Formula; Symmetry; System; Method; Remark; Result
monoclinic HfO₂; P2₁/c; substitutional N impurity at the O site adjacent to a substitutional C impurity at the O site (NO–CO); PBE0; a level of C_O–N_O may be missing; "binding energy E_b (positive = bound) for (C_O-N_O)[3+] formed from C_O[4+] + N_O[-] 3.05 eV; binding energy E_b (positive = bound) for (C_O-N_O)[2+] formed from C_O[3+] + N_O[-] 2.79 eV; binding energy E_b (positive = bound) for (C_O-N_O)[+] formed from C_O[2+] + N_O[-] 2.53 eV; binding energy E_b (positive = bound) for (C_O-N_O)[3-] formed from C_O[2-] + N_O[-] -0.54 eV"
α-quartz GeO₂; P3₁21; substitutional Y impurity at the Ge site adjacent to a substitutional Hf impurity at the Ge site (YGe–HfGe); HSE; "Hf_Ge–Y_Ge(0) is lower with its parts further apart; Y_Ge can rearrange into a lower defect"; binding energy E_b (positive = bound) for neutral defects 0.20 eV
wurtzite ZnO; P63mc; Si on Zn's site next to a vacancy of Zn; r²SCAN; -; "binding energy E_b (positive = bound) for (Si_Zn-V_Zn)[2+] formed from Si_Zn[2+] + V_Zn[0] 0.82 eV; binding energy E_b (positive = bound) for (Si_Zn-V_Zn)[+] formed from Si_Zn[2+] + V_Zn[-] 1.48 eV; binding energy E_b (positive = bound) for (Si_Zn-V_Zn)[0] formed from Si_Zn[2+] + V_Zn[2-] 2.07 eV"
diamond cubic Si; -; Fe in an interstitial position adjacent to a substitutional B atom (Feᵢ–B_Si); HSE; -; "binding energy E_b (positive = bound) for E_F at the VBM 0.73 eV; binding energy E_b (positive = bound) for E_F at midgap 0.66 eV; binding energy E_b (positive = bound) for E_F at the CBM 0.25 eV; binding energy E_b (positive = bound) for neutral defects 1.39 eV"
hexagonal GaN; -; N self-interstitial adjacent to a substitutional As impurity at the N site (Nᵢ–As_N); HSE; As_N–N_i(+3) has rearranged away from the named sites; binding energy E_b (positive = bound) for E_F at the VBM 1.60 eV
α-Al2O3; R-3c; Ga on Al's site next to interstitial Cu; HSE; -; "binding energy E_b (positive = bound) for E_F at the VBM -0.03 eV; binding energy E_b (positive = bound) for E_F at midgap 0.07 eV; binding energy E_b (positive = bound) for neutral defects 1.23 eV"
monoclinic O₂Zr; -; substitutional Ga impurity at the Zr site adjacent to a substitutional Ca impurity at the Zr site (GaZr–CaZr); PBE0; "the host may rearrange around Ca_Zr–Ga_Zr(-1); the host may rearrange around Ca_Zr(0)"; binding energy E_b (positive = bound) for (Ca_Zr-Ga_Zr)[-] formed from Ca_Zr[0] + Ga_Zr[-] 1.10 eV
CuAu-I ordered In₀.₅Ga₀.₅As; P4̄m2; Ga vacancy adjacent to a substitutional Si impurity at the Ga site (VGa–SiGa), an ordered alloy; HSE; "Si_Ga–v_Ga can rearrange into a lower defect; v_Ga can rearrange into a lower defect"; "binding energy E_b (positive = bound) for E_F at the VBM 0.37 eV; binding energy E_b (positive = bound) for E_F at midgap 0.69 eV; binding energy E_b (positive = bound) for neutral defects 1.00 eV"